α-cristobalite SiO2(101) with 4.9 single silanols per nm², Br atom (bonded to Ta; Br-Ta 2.40 Å) of intact adsorbed TaBr5, coverage 0.61 per nm²; r2SCAN ΔSCF on r2SCAN+rVV10 geometries (remark: not checked against measurements); Br 3d5/2 core-electron binding-energy shift relative to molecular TaBr5 in the gas phase, Br bound to Ta, mean over 5 atoms -0.68 eV; initial-state part of the Br 3d5/2 BE shift, referenced to Br bonded to Ta in gaseous TaBr5, mean over 5 such atoms -0.06 eV; core-hole screening (final-state) term of the Br 3d5/2 shift relative to Br bonded to Ta in gaseous TaBr5, a 5-atom average -0.62 eV
bare Ru(0001), Br atom (bonded to Si) of intact adsorbed SiBr4, coverage 0.99 per nm²; RPBE ΔSCF on r2SCAN+rVV10 geometries (remark: not checked against measurements; at best metastable, as a reacted form is lower; a charge-transfer final state, so the main line may lie higher); ΔBE(Br 3d5/2) vs. Br bonded to Si in SiBr4(g) (adsorbate-free surface work function Φ added) -1.65 eV
bare, unpassivated (001) surface of the C54 polymorph of TiSi2, Br atom (bonded to Ti, and to Ti of the surface; Br-Ti 2.87 Å, Br-surface Ti 2.71 Å; one of 2 alike) of intact adsorbed TiBr4, adsorbate coverage of 0.64 per nm²; PBEsol ΔSCF on r2SCAN+rVV10 geometries (remark: not checked against measurements; the thin slab distorts; the surface is metastable, as it has a lower form; partly dissociated, with a bond stretched by over 18%); ΔBE(Br 3d5/2) vs. Br bonded to Ti in TiBr4(g) (adsorbate-free surface work function Φ added) -3.17 eV
TiN(111), with a full layer of NH in the places of the next N, Br atom (no bond to the surface; accepting 3 H bonds from N) of reacted HBr (split into Br (with no bond to the surface) and H (on N)), coverage 1.08 per nm²; RPBE ΔSCF on r2SCAN+rVV10 geometries (remark: not checked against measurements; an idealized termination; other products may be lower); ΔBE(Br 3d5/2) vs. Br bonded to H in HBr(g) (adsorbate-free surface work function Φ added) -7.39 eV
hydroxylated β-Ga2O3(010), with 5.8 terminal OH and 5.8 bridging OH per nm², Br atom (bonded to Ga of the surface; accepting 3 H bonds from O) of reacted HBr (split into Br (on Ga) and H (on O)), coverage 0.73 per nm²; r2SCAN ΔSCF on r2SCAN+rVV10 geometries (remark: not checked against measurements; other products may be lower); Br 3d5/2 binding energy minus that of Br bonded to H in gaseous HBr -3.68 eV; initial-state component of the Br 3d5/2 binding energy shift with respect to Br bound to H in gaseous HBr -1.39 eV; final-state component ΔE_final of the Br 3d5/2 shift from Br bonded to H in HBr gas -2.29 eV
amorphous Si2N2O surface bearing 1.7 NH2, 3.4 OH and 3.4 NH nm⁻², Br atom (no bond to the surface; accepting 3 H bonds from N, accepting an H bond from O) of reacted HBr (split into Br (with no bond to the surface) and H (on N)), adsorbate coverage of 0.85 per nm²; r2SCAN ΔSCF on r2SCAN+rVV10 geometries (remark: not checked against measurements; one small patch, and a learned potential made the glass; the surface is metastable, as it has a lower form; other products may be lower); Br 3d5/2 binding energy minus that of Br bonded to H in gaseous HBr -4.98 eV; initial-state component of the Br 3d5/2 binding energy shift with respect to Br bound to H in gaseous HBr -2.88 eV; final-state component ΔE_final of the Br 3d5/2 shift from Br bonded to H in HBr gas -2.10 eV